First-principles data

When a Si atom (bonded to 2 Cl, and to O of the surface) of intact adsorbed SiCl2 on hydroxylated monoclinic HfO2(-111), with 2.3 terminal OH and 2.3 bridging OH per nm² (coverage 0.76 per nm²) is calculated with r²SCAN ΔSCF on r²SCAN+rVV10 geometries (remark: not checked against measurements; at best metastable, as a reacted form is lower), the EB(Si 2p3/2) − EB(Si 2p3/2 of Si bonded to 2 Cl in gas-phase SiCl2) is -2.55 eV, the Si 2p3/2 BE shift, initial-state part (reference: Si bonded to 2 Cl in gas-phase SiCl2) is -1.18 eV and the Si 2p3/2 final-state shift (screening part only) vs. Si bonded to 2 Cl in SiCl2(g) is -1.37 eV.